DFT results

formula  symmetry  system  theory  remark  result
TaZrSe3Te  P3m1, trigonal  -  DFT (PBEsol)  doubtful: it includes the strain energy of another functional's geometry  formation energy from the elements -0.88 eV atom⁻¹
TiTaCoAl3  Amm2, orthorhombic  -  DFT (PBEsol)  -  cell volume per atom 14.6 A^3/atom
CrSBr  -  sheet, +2.4% uniaxial strain in its plane, at right angles to a shortest lattice vector, other dimensions held  PBEsol+U  -  ionization potential 6.49 eV
Cs2CuBiBr6  P4/mmm, tetragonal  using the Cs2CuBiI6 cell parameters  DFT (PBEsol)  -  mean NN distance 3.084 Å; mean distance d_avg of the 2 nearest atoms from the Br site 2.952 Å
Sr3HfTi2O9  Cmmm  -  mBJ  doubtful  mh* (harmonic average over directions) 1.540 m0
Bi2Se  P-3m1, trigonal  -2.4% (10-10) biaxial strain  DFT (PBEsol)  -  cell volume per atom 30.0 A^3/atom
CdZnS2  P-4m2  on the lattice of CdZnSe2  DFT (PBEsol)  -  elastic stiffness coefficient c33 59.31 GPa; elastic stiffness coefficient c44 31.68 GPa; polycrystalline Poisson's ratio ν (Hill average) 0.214; isotropic aggregate VP 4.106 km/s; aggregate shear-wave velocity VS 2.477 km/s; Debye temperature (elastic) 278.7 K
Zr6C5  C2/m, monoclinic  -  rSCAN  -  DOS near EF (about ±0.4 eV) 0.253 states/eV per atom